Computed values

| Crystal | Space group | Method | Mean atomic volume [Å³/atom] |
|---|---|---|---|
| monoclinic CoLaSc2 | C2/m | r2SCAN | 24.1 |
| monoclinic As4Hf2Pd4Ti | Pm | r2SCAN | 17.5 |
| monoclinic AgAl5Ga4 | C2/m | r2SCAN | 16.5 |
| triclinic CaHgO7P2 | P-1 | r2SCAN | 12.3 |
| TlAg2CaCl8 | P2/m | r²SCAN+rVV10 | 25.6 |
| monoclinic Al9Mn2 | P21/c | r2SCAN | 15.4 |
| monoclinic C11H21NO4 | P21 | r²SCAN+rVV10 | 7.7 |
| tetragonal Ca2InPd | P4/mmm | r2SCAN | 24.8 |
| Ag5S2F2 | C2/m | r2SCAN | 18.1 |
| triclinic HgI6In2Na2 | P-1 | r²SCAN+rVV10 | 45.0 |
| monoclinic Au4In2La3 | C2/m | r2SCAN | 25.2 |
| CeAgCl5 | C2/c | r²SCAN+rVV10 | 27.7 |
| tetragonal BiGaIn2 | P4/mmm | r²SCAN+rVV10 | 25.7 |
| tetragonal Hf2IrSi2 | P4/mbm | r2SCAN | 16.1 |
| monoclinic Na3NpS6V2 | C2/m | r2SCAN | 19.8 |
| orthorhombic HgNdRbTe3 | Cmcm | r²SCAN+rVV10 | 36.0 |